First-principles data

ZnTiF$_6$ (space group R$\bar{3}$, rhombohedral), point defect Nb$_{Ti}$
functional: HSE06
(0/1+) CTL above the VBM: 5.02 eV
(0/1+) CTL below the CBM: 1.52 eV

Ba$_4$MgSi$_2$N$_6$ (space group Fddd, orthorhombic), point defect Va$_{Si}$
functional: HSE06
(1+/2+) CTL above the VBM: 1.77 eV
(1+/2+) CTL below the CBM: 0.78 eV
(0/1+) CTL above the VBM: 1.84 eV
(0/1+) CTL below the CBM: 0.71 eV
(4−/3−) CTL above the VBM: 2.09 eV
(4−/3−) CTL below the CBM: 0.47 eV

BaMg$_5$As$_4$ (space group P$\bar{3}$m1, trigonal), point defect Va$_{As}$, site 2d at 1/3 2/3 0.39
functional: r2SCAN with HSE06 band edges
remark: further charges may be stable
(2+/3+) CTL above the VBM: 0.03 eV
(2+/3+) CTL below the CBM: 1.35 eV
(1+/2+) CTL above the VBM: 0.32 eV
(1+/2+) CTL below the CBM: 1.06 eV
(0/1+) CTL above the VBM: 1.37 eV
(0/1+) CTL below the CBM: 0.02 eV

Sr5Ge2N6 (space group C2/c), N vacancy, site 8f at 0.22 0.07 0.44
functional: DD-RSH-CAM
(2+/3+) CTL above the VBM: 1.01 eV
(2+/3+) CTL below the CBM: 2.02 eV
(1+/2+) CTL above the VBM: 1.24 eV
(1+/2+) CTL below the CBM: 1.79 eV
(0/1+) CTL above the VBM: 2.59 eV
(0/1+) CTL below the CBM: 0.44 eV

Mg$_3$BiN (space group Pm$\bar{3}$m, cubic), point defect Li$_{Mg}$
functional: DD-RSH-CAM
(1−/0) CTL above the VBM: 0.00 eV
(1−/0) CTL below the CBM: 1.12 eV

KMgP$_3$O$_9$ (space group P$\bar{6}$c2, hexagonal), point defect Mg$_{K}$
functional: HSE06
(0/1+) CTL above the VBM: 5.65 eV
(0/1+) CTL below the CBM: 1.36 eV
(1−/0) CTL above the VBM: 6.15 eV
(1−/0) CTL below the CBM: 0.87 eV

Ba$_2$TiS$_4$ (space group P2$_1$/m, monoclinic), point defect Cl$_{S}$, site 2e at 0.63 0.25 0.95
functional: HSE06
remark: further charges may be stable
(0/1+) CTL above the VBM: 2.33 eV
(0/1+) CTL below the CBM: 0.97 eV

RbH$_2$PO$_2$ (space group Pnma, orthorhombic), point defect Va$_{H}$
functional: HSE06
remark: From another starting structure this defect rearranged the whole cell, so a lower form exists, its energies are upper limits, and its levels may be wrong
(0/1+) CTL above the VBM: 2.34 eV
(0/1+) CTL below the CBM: 4.45 eV
(1−/0) CTL above the VBM: 4.35 eV
(1−/0) CTL below the CBM: 2.44 eV

BN (space group F$\bar{4}$3m, cubic), (Be$_{B}$ + Be$_{B}$) complex
functional: HSE06
(2−/1−) CTL above the VBM: 1.36 eV
(2−/1−) CTL below the CBM: 4.44 eV

zircon-type HfSiO$_4$, point defect As$_{i}$
functional: r2SCAN with HSE06 band edges
remark: further charges may be stable
(3+/5+) CTL above the VBM: 1.75 eV
(3+/5+) CTL below the CBM: 5.49 eV
(1+/3+) CTL above the VBM: 3.21 eV
(1+/3+) CTL below the CBM: 4.03 eV
(0/1+) CTL above the VBM: 4.10 eV
(0/1+) CTL below the CBM: 3.15 eV

S5Sr2TiZn (space group Cmc21), S vacancy, site 4a at 0 0.28 0.04
functional: HSE06
remark: further charges may be stable; By its imaginary polar vibration the perfect crystal would distort at 0 K, and these numbers are for the undistorted form
(1+/2+) CTL above the VBM: 0.82 eV
(1+/2+) CTL below the CBM: 0.46 eV

monoclinic HfO2 (space group P21/c), interstitial O
functional: r2SCAN with HSE06 band edges
(1+/2+) CTL above the VBM: 0.60 eV
(1+/2+) CTL below the CBM: 5.08 eV
(0/1+) CTL above the VBM: 1.00 eV
(0/1+) CTL below the CBM: 4.69 eV
(2−/0) CTL above the VBM: 2.32 eV
(2−/0) CTL below the CBM: 3.36 eV